Calculated properties

the reaction CH3OH* → CH2OH* + H* on Ru(0001) precovered with 2.9 tmm per nm², 1.02 nm² cell, tmm: trimethylenemethane by RPBE//rev-vdW-DF2 => forward barrier Ea,fwd, referenced to the adsorbed reactant 1.87 eV, activation barrier for the back reaction starting from separately adsorbed products 0.49 eV, apparent activation barrier, referenced to the gas-phase reactant 1.92 eV
Cl on N's site beside a vacancy of N in free-standing monolayer h-BN by r2SCAN+rVV10 (remark: a lower bound, as the guest's own compounds aren't counted; not checked against measurements) => E^f(q = 0) at the B-rich limit, Cl chemical potential set by gaseous Cl2 5.13 eV, E^f(q = 0) at the N-rich limit, Cl chemical potential set by gaseous Cl2 10.51 eV
amorphous InGaZnO4, H atom (of a hydroxyl; nearest O at 0.995 and 1.65 Å; its O has In at 2.10 Å (which has 6 O), In at 2.14 Å (5 O)) at interstitial H (charge +1; as a hydroxyl; nearest metals Zn at 2.6 Å, In at 2.6 Å, Ga at 2.6 Å, In at 2.7 Å and Zn at 2.8 Å) by LAK on r2SCAN geometries (remark: such values missed their lab check, which had only other elements; a learned potential made the glass; includes a lasting rearrangement of the glass) => ²H QCC (C_Q) 0.198 MHz, quadrupolar asymmetry parameter ηQ 0.11
additional zirconium atom in the amorphous InGaZnO4 matrix, defect charge +4, energetically preferred site of each cell, arithmetic mean over cells by r2SCAN (remark: a learned potential made the glass) => net atomic charge of Zr from Bader analysis 2.69 e, net spin moment 0.0 μ_B
amorphous In-Ga-Zn oxide (In:Ga:Zn = 1:3:6), O atom (bonded to 2 Ga and 2 Zn; 2.83 Å from the defect) at interstitial H (charge -1; as H on metal; nearest metals Zn at 1.7 Å, Ga at 1.9 Å, Zn at 2.1 Å, Ga at 2.4 Å and Zn at 2.9 Å) by r2SCAN (remark: not checked against measurements; a learned potential made the glass; usually not the lowest form at this charge; without the cell's charged background, about 0.2 eV higher per unit of positive charge; with the core hole its sign may differ) => O 1s BE shift (initial state only) vs. mean O BE of the defect-free film 0.69 eV, change in the atom's initial-state O 1s binding energy on introducing the defect -0.09 eV
OH adsorbed on hydroxylated α-Al2O3(1-102), with 4.1 terminal OH and 4.1 bridging OH per nm², non-dissociative adsorption, θ = 0.82 nm⁻² by r2SCAN+rVV10 (remark: a bond of the surface opens) => surface deformation energy 2.23 eV, ΔE_def of the adsorbate 0.00 eV, E_int between the deformed adsorbate and surface -4.26 eV, nonlocal dispersion contribution to the adsorption energy -0.13 eV, adsorption-induced change in zero-point energy 0.17 eV, top harmonic vibrational wavenumber of the adsorbate 3659 cm-1
solid Li2(C11H25N2Si)2 (C11H25N2Si has SMILES CC(C)[N-][Si](C)(C)CN1CCCCC1), molecular crystal, space group C2/c, 2 formula units per primitive cell by rev-vdW-DF2 => density 1.092 g/cm3, lattice repeat distance along the unique axis 8.187 Å
bixbyite diindium trioxide, O–Ti defect pair (O_i–Ti_In), defect charge -1, In site with CN = 6, host d(In–O) = 2.13–2.23 Å by r2SCAN (remark: such values missed their lab check) => initial-state shift in O 1s core-electron binding energy (ΔCEBE) from its perfect-crystal value, for a single atom 0.9 Å from the defect center -1.10 eV, initial-state shift in O 1s core-electron binding energy (ΔCEBE) from its perfect-crystal value, for a single atom 2.0 Å from the defect center -0.93 eV, oxygen 1s initial-state core-level shift (CLS) in binding energy with respect to the pristine crystal, for the one atom with the lower value among 2 inequivalent types 2.1 Å from the center of the defect -0.82 eV, O 1s BE shift vs. defect-free bulk in the initial-state approximation (single atom 2.1 Å from the defect centre, higher-valued of 2 environments at this distance) -0.35 eV, initial-state shift in O 1s core-electron binding energy (ΔCEBE) from its perfect-crystal value, for a single atom 2.5 Å from the defect center -0.41 eV, initial-state shift in O 1s core-electron binding energy (ΔCEBE) from its perfect-crystal value, for a single atom 3.0 Å from the defect center -0.48 eV
Sn-alloyed polar Pca2₁ Hf0.5Zr0.5O2 with Sn on 6.25% of cation sites, in-plane lattice fixed to the polar phase's (001) plane at 0% biaxial strain, most stable orientation of this phase, one Hf15Zr15Sn2O64 special quasirandom structure by r2SCAN+rVV10 => effective coordination of Sn atoms 6.5, mean bond length of tin atoms 2.114 Å, effective coordination of Hf atoms 6.8, mean bond length of hafnium atoms 2.132 Å, effective coordination of Zr atoms 6.8, mean bond length of zirconium atoms 2.145 Å
the reaction Al(CH3)2Cl* → Al(CH3)2* + Cl* on Al-terminated θ-CuAl2(001) precovered with 8.2 Cl per nm², 1.46 nm² cell by RPBE//rev-vdW-DF2 (remark: the surface itself rearranges; the layer rearranges into a higher form than its reference, and a lower one may exist; only an estimate, as no saddle converged) => apparent activation barrier, referenced to the gas-phase reactant 2.92 eV
TiN(111)/orthorhombic Hf0.5Zr0.5O2/TiN(111) stack, O atom (bonded to 3 Ti at 2.06 to 2.54 Å and 2 Hf at 2.17 to 2.27 Å; 2.6 Å from the defect's centre; 1.5 Å outside the electrode's outer plane that the polarization points away from) at interstitial H (1.8 Å into the orthorhombic Hf0.5Zr0.5O2 from the electrode's outer plane that the polarization points away from) in a stack by LAK ΔSCF on r2SCAN geometries (remark: atoms' shifts narrowly missed their lab check; one small model of the interface; the stack's own moments are left out; the oxide's binding energies are probably too high) => O 1s CEBE (zero at EF, scale calibrated to one measured line) 531.13 eV
gas-phase dissociative electron attachment e⁻ + SiMe3(CH2tBu) → SiMe3⁻ + CH2tBu by CCSD(T)//ωB97X-D3(BJ) (remark: not checked against measurements) => 0 K thermochemical threshold energy 2.88 eV
sixfold-coordinated site on ScF3(100), reaction Sc* + 3 F* + 2 H(Me2amd)(g) → Sc vacancy + ScF(Me2amd)2(g) + 2 HF(g) (Me2amd = N,N'-dimethylacetamidinate) at a top Sc atom (originally bonded to 6 F), lateral cell area of 1.62 nm² by r2SCAN+rVV10 (remark: this method missed its lab check on which materials etch; includes a rearrangement of the surface; the vacancy's form may be peculiar to r2SCAN+rVV10) => ΔE_rxn per atom removed (overall reaction) 4.99 eV
Cl/Mo3Si(110) (adatom, Si-terminated surface, preadsorbed N at 14.8 nm⁻²), simulation cell of 1.35 nm² in the surface plane by optB88-vdW//rev-vdW-DF2 (remark: the same calculation in rev-vdW-DF2 missed its lab check on clean surfaces; the surface itself rearranges; the layer rearranges into a lower form than its reference; the layer has a lower arrangement that the search missed; may include a further rebuilding of the surface) => chemisorption or physisorption energy (negative if bound) -4.03 eV
amorphous In-Ga-Zn oxide (In:Ga:Zn = 3:1:1), In atom (bonded to 5 O and 1 H; to 5 O without the defect; 1.87 Å from the defect) at interstitial H (charge -1; as H on metal; nearest metals Zn at 1.6 Å, In at 1.9 Å, In at 2.3 Å, Zn at 3.0 Å and Zn at 3.5 Å) by r2SCAN (remark: not checked against measurements; a learned potential made the glass; usually not the lowest form at this charge; without the cell's charged background, about 0.2 eV higher per unit of positive charge; with the core hole its sign may differ) => In 1s BE shift (initial state only) vs. mean In BE of the defect-free film -0.18 eV, change in the atom's initial-state In 1s binding energy on introducing the defect -0.08 eV
dimerized Si(100)-(2×1) slab with one Si–NH2 and one Si–H bond per dimer (all Si–NH2 on the same side of the row), band of the Hf-N stretch of N bonded to two C and Hf (mixed with the rock of CH3 bonded to C; rock of CH3 bonded to N; the higher in wavenumber of 2 such; 2 modes per cell) at the reacting site after the step N-H* + Hf(NEtMe)4 → N-Hf(NEtMe)3* + HNEtMe, lateral cell size 1.2 nm² by r2SCAN+rVV10 (remark: the product may have lower forms) => bond length averaged over the stretching bonds 2.065 Å, Cartesian IFC between the bonded atoms in the bond direction 14.8 eV/Å², assigned motion's contribution to the vibrational band 28 %
tantalum(III) nitride in P-62m, substitutional Zr impurity at the Ta site (Zr_Ta), energetically preferred site among the inequivalent ones by r2SCAN (remark: not checked against measurements; may not be converged with the cell's size) => solution energy of Zr relative to bulk Zr and bulk Ta -1.45 eV
4H-carborundum in P63mc, C–Mg defect pair (C_i–Mg_Si), 4H polytype, charge +1, spin 1/2, on the quasi-cubic site of Si, about Cs symmetry, nucleus: Mg with 5 C at 1.89 to 2.11 Å and 3 Si at 2.32 to 2.55 Å, part of the defect, 1.91 Å from the atom with the most spin by DD-PBE0 on HSE06 geometries (remark: the isotropic part lacks core polarization) => A_iso(²⁵Mg) -2.99 MHz, anisotropic ²⁵Mg hyperfine coupling constant b (A∥ = a + 2b) -1.52 MHz
wurtzite beryllium monoxide, H–B defect pair (H_i–B_Be), charge 0, atom: O with 3 Be at 1.57 Å, 2.4 Å from the defect by HSE06 ΔSCF on r2SCAN geometries (remark: such values missed their lab check) => change in oxygen 1s binding energy from its perfect-crystal value -1.43 eV
gallium mononitride, Li–As defect pair (Li_Ga–As_N), energetically preferred configuration in each charge state by r2SCAN (remark: not checked against measurements) => E(1−/2−) - E_VBM 1.70 eV, pressure coefficient of the energy separation from the VBM up to the (-1/-2) level 13 meV/GPa, pressure derivative of the (-1/-2) level depth below the conduction-band minimum 23 meV/GPa
antipolar o-ZrO2 (Pbca) with 6.25% of cation sites occupied by Y and 3.12% by Mo, zero pressure, one Zr29Y2MoO64 SQS by r2SCAN (remark: not checked against measurements) => minimum pseudocubic lattice parameter 5.058 Å, intermediate pseudocubic lattice constant 5.110 Å, max(apc, bpc, cpc) 5.276 Å
amorphous Ga2O3, Ga atom (bonded to 4 O; 3.43 Å from the defect) at an O vacancy holding one H (charge -1; as H on metal; the missing O was bonded to 3 Ga; nearest metals Ga at 1.4 Å, Ga at 1.7 Å, Ga at 2.1 Å, Ga at 3.1 Å and Ga at 3.5 Å) by HSE06 on r2SCAN geometries (remark: such values missed their lab check; a learned potential made the glass; metals trap two of the electrons) => gallium-71 quadrupolar coupling C_Q 10.0 MHz
H-terminated Ge(110) (one H per top Ge) with 17.7 O per nm² adsorbed, lateral cell area of 1.36 nm² by RPBE//r2SCAN+rVV10 (remark: a rebuilt layer, which a real surface needn't reach; r2SCAN+rVV10 missed its lab check on level shifts) => vacuum level offset between the modified and unmodified surfaces (modified minus unmodified), referenced to the bulk-like region of the slab 1.84 eV
decomposition of surface-bound IrCl(CO)3 to surface-bound Ir(CO)3 and Cl on Ir(111) with 5.8 coadsorbed CO per nm², simulation cell of 1.03 nm² in the surface plane by rev-vdW-DF2 (remark: this method missed its lab check on clean surfaces' barriers; the layer rearranges into a higher form than its reference, and a lower one may exist) => forward barrier Ea,fwd, referenced to the adsorbed reactant 0.23 eV, apparent activation barrier, referenced to the gas-phase reactant -2.24 eV, ΔETS relative to the clean surface (gas-phase reference for both) 0.95 eV